Computed values

We ran HSE06 hybrid DFT on the point defect v$_\text{Co}^{0}$ in Mg$_{2}$Rh$_{5}$CoB$_{2}$ [No. 127] (vs. pure elements, 40 atoms/cell) (remark: doubtful: it includes the strain energy of another functional's geometry) and found that its defect formation enthalpy ΔH$_{f}$ is 2.26 eV. When a neutral Hf vacancy (16-fold site) in Hf4SiC2 [P21/m] (28-atom cell, from the pure elements) is calculated with DFT (PBEsol), the defect formation enthalpy ΔH$_{f}$ is 4.26 eV. We ran r²SCAN+SOC on the point defect Sr$_\text{Bi}^{0}$ in Sr$_{6}$PtBi$_{2}$ [No. 189] (vs. pure elements, 27 atoms/cell) (remark: doubtful: it includes the strain energy of another functional's geometry) and found that its defect formation enthalpy ΔH$_{f}$ is 3.99 eV. When a neutral S interstitial in PbSnSSe [R3m] (32-atom cell, from the pure elements) is calculated with HSE06 hybrid DFT (remark: doubtful: it includes the strain energy of another functional's geometry), the defect formation enthalpy ΔH$_{f}$ is 1.87 eV. When the point defect Si$_\text{Nb}^{0}$ in NbSi$_{4}$C$_{5}$ [No. 160] (vs. pure elements, 40 atoms/cell) is calculated with HSE06 hybrid DFT (remark: doubtful: it includes the strain energy of another functional's geometry), the defect formation enthalpy ΔH$_{f}$ is -0.63 eV. When the point defect Mg$_\text{Te}^{0}$ (site 4 of 6) in Mg$_{3}$HgZn$_{2}$Te$_{6}$ [No. 156] (vs. pure elements, 36 atoms/cell) is calculated with PET-OMat-S (machine-learned potential), the defect formation enthalpy ΔH$_{f}$ is 4.31 eV. When a neutral O vacancy (3-fold site) in CaIn2TiO6 [R3] (40-atom cell, from the pure elements) is calculated with DFT (PBEsol), the defect formation enthalpy ΔH$_{f}$ is 4.37 eV. We ran OFR2 on the point defect N$_\text{i}^{0}$ in Zr$_{4}$N$_{3}$ [No. 139] (35-atom simulation cell, N-rich chemical potentials) (remark: doubtful: it includes the strain energy of another functional's geometry) and found that its defect formation enthalpy ΔH$_{f}$ is -4.20 eV. When the point defect Te$_\text{Se}^{0}$ in a sheet of Pt$_{3}$TeS$_{4}$Se (vs. pure elements, 36 atoms/cell) is calculated with DFT (PBEsol), the defect formation enthalpy ΔH$_{f}$ is 0.30 eV. We ran TM on a neutral Al-on-Ir antisite in Ti2IrNiCu2Al2 [P-4m2] (32-atom cell, from the pure elements) (remark: doubtful: it includes the strain energy of another functional's geometry) and found that its defect formation enthalpy ΔH$_{f}$ is 1.66 eV. We ran DFT-LDA on the point defect v$_\text{In}^{0}$ (site 4 of 5) in In$_{5}$Ga$_{2}$As$_{2}$Sb$_{5}$ [No. 160] (vs. pure elements, 42 atoms/cell) (remark: doubtful: it includes the strain energy of another functional's geometry) and found that its defect formation enthalpy ΔH$_{f}$ is 2.42 eV. When the point defect v$_\text{Te}^{0}$ in KBiSTe [No. 160] (vs. pure elements, 28 atoms/cell) is calculated with HSE06 hybrid DFT (remark: doubtful: it includes the strain energy of another functional's geometry), the defect formation enthalpy ΔH$_{f}$ is 1.76 eV. When a neutral Ta vacancy (site 1 of 3) in Ta5Nb7 [Cmmm] (24-atom cell, Nb-rich) is calculated with r²SCAN-L (remark: doubtful: it includes the strain energy of another functional's geometry), the defect formation enthalpy ΔH$_{f}$ is 2.89 eV. When a neutral C interstitial in AuAgSb [F-43m] (24-atom cell, from the pure elements) is calculated with mBEEF (remark: doubtful: it includes the strain energy of another functional's geometry), the defect formation enthalpy ΔH$_{f}$ is 5.45 eV. We ran PET-OMAD-S (machine-learned potential) on the point defect Te$_\text{Se}^{0}$ in a sheet of Te$_{2}$As$_{2}$Se (vs. pure elements, 60 atoms/cell) and found that its defect formation enthalpy ΔH$_{f}$ is 0.40 eV. When a neutral Ir interstitial in Ba2Ir3AgSn4 [P-4m2] (30-atom cell, from the pure elements) is calculated with HSE06 hybrid DFT (remark: doubtful: it includes the strain energy of another functional's geometry), the defect formation enthalpy ΔH$_{f}$ is 1.08 eV. When the point defect Li$_\text{i}^{0}$ in Ge$_{3}$Si$_{13}$ [No. 25] (32-atom simulation cell, Ge-rich chemical potentials) is calculated with DFT (PBEsol), the defect formation enthalpy ΔH$_{f}$ is 0.05 eV. When the point defect v$_\text{S}^{0}$ (site 6 of 7) in Be$_{3}$CdZn$_{3}$S$_{7}$ [No. 160] (vs. pure elements, 42 atoms/cell) is calculated with SevenNet-l3i5 (machine-learned potential), the defect formation enthalpy ΔH$_{f}$ is 1.11 eV. When the point defect v$_\text{Ni}^{0}$ (site 1 of 3) in Ru$_{2}$CoNi$_{3}$Al$_{6}$ [No. 156] (vs. pure elements, 36 atoms/cell) is calculated with DFT (PBEsol), the defect formation enthalpy ΔH$_{f}$ is 0.87 eV. When the point defect Va$_\text{Mo}^{0}$ in V$_{6}$MoFe [No. 200] (vs. pure elements, 32 atoms/cell) is calculated with DFT (PBEsol), the defect formation enthalpy ΔH$_{f}$ is 2.66 eV. When the point defect v$_\text{Cd}^{0}$ (site 2 of 4) in Cd$_{4}$Hg$_{3}$S$_{6}$Se [No. 160] (vs. pure elements, 42 atoms/cell) is calculated with r²SCAN+D3(BJ)-ATM, the defect formation enthalpy ΔH$_{f}$ is 4.40 eV. We ran rVV10 on the point defect v$_\text{S}^{0}$ in Mn$_{2}$SCl$_{2}$ [No. 12] (vs. pure elements, 30 atoms/cell) and found that its defect formation enthalpy ΔH$_{f}$ is 3.63 eV. We ran rev-vdW-DF2 on a neutral Mo vacancy in Ti2MoAl5 [P4/mmm] (32-atom cell, from the pure elements) (remark: doubtful: it includes the strain energy of another functional's geometry) and found that its defect formation enthalpy ΔH$_{f}$ is 0.56 eV. When a neutral As vacancy in Al4AsSb3 [I-42m] (32-atom cell, from the pure elements) is calculated with r²SCAN+rVV10, the defect formation enthalpy ΔH$_{f}$ is 4.24 eV.